Calculated properties

[LDA] rock-salt titanium(III) nitride (Fm3̄m): B_0 = 319 GPa; vs experiment: bulk modulus 318 GPa (rock-salt)
[GGA-PBE] Ta5MoC6 (P-3m1): average volume per atom = 11 Å³/atom
[PBE+D3(BJ)] Sn2SSe3 (Pm): minimum first-shell distance around S = 2.611 Å, d_max from S to its first coordination shell = 2.617 Å
[GGA-PBE] AlNbC₂ (P6₃mc), cell parameters taken from GaNbC₂: CBM effective mass = 0.36 m_e
[r²SCAN] Pb2RuSnO6 (P4/mmm) (remark: doubtful): magnetization M = 0.2 Bohr magnetons per atom
[SevenNet-0 (machine-learned potential)] Mg₂Zn₂TeSe₃ (Fmm2), (001) in-plane biaxial strain of -0.75%: average volume per atom = 27 Å³/atom
[r²SCAN] NaTl-type LiCd: density of states within about 0.2 eV of the Fermi energy = 0.315 states/eV per atom, mean Fermi velocity ⟨v_F⟩ = 10.80 10⁵ m/s
[LDA] 1T-iridium ditelluride (remark: without LO-TO splitting): highest phonon wavenumber at q = 0 (without LO–TO splitting) = 180 1/cm